{"formula": "Ca-Mg-Pt-Al compound CaMgPt2Al", "sg": "I-4m2", "case": "(100) surface, 10.2 Å thick film", "xc": "rev-vdW-DF2", "calculated electronic band gap [eV]": 0.0}
{"formula": "SrMgPd2Ga", "sg": "I-4m2", "case": "(100) surface, 4.2 Å film", "xc": "DFT (LDA)", "calculated electronic band gap [eV]": 0.0}
{"formula": "KGeNO", "sg": "Pca2_1", "xc": "DFT-HSE06", "calculated electronic band gap [eV]": 4.5}
{"formula": "Sc4AsP2Se", "sg": "P4/mmm", "xc": "DFT-HSE06", "calculated electronic band gap [eV]": 0.0}
{"formula": "Pt-Ni-Al compound PtNiAl3", "sg": "P3m1", "xc": "DFT-PBEsol", "calculated electronic band gap [eV]": 0.0}
{"formula": "BaRuP (barium ruthenium phosphide)", "sg": "P4/nmm", "case": "(101) surface, 3.7 Å thick film", "xc": "DFT-HSE06", "calculated electronic band gap [eV]": 0.0}
{"formula": "Al5Se8 (aluminum selenide)", "sg": "F-43m", "case": "(001) surface, 15.6 Å thick film", "xc": "HISS", "calculated electronic band gap [eV]": 0.0}
{"formula": "WTiO4 (tungsten titanium oxide)", "sg": "Pmc2_1", "xc": "HSE12s+SOC", "calculated electronic band gap [eV]": 0.0}
{"formula": "Cd5S3SeTe", "sg": "Imm2", "case": "(010) surface, 8.5 Å film", "xc": "DFT-HSE06", "calculated electronic band gap [eV]": 1.8}
{"formula": "Mg-Au-Ag-Al compound Mg2Au4AgAl", "sg": "R-3m", "case": "(11-20) surface, 9.1 Å thick film", "xc": "HSEsol", "calculated electronic band gap [eV]": 0.0}
{"formula": "Ta-Ru-Al compound Ta3Ru2Al", "sg": "P4/mmm", "xc": "DFT-HSE06", "calculated electronic band gap [eV]": 0.0}
{"formula": "In3Ga3PAs5", "sg": "P1", "xc": "DFT-HSE06", "calculated electronic band gap [eV]": 0.8}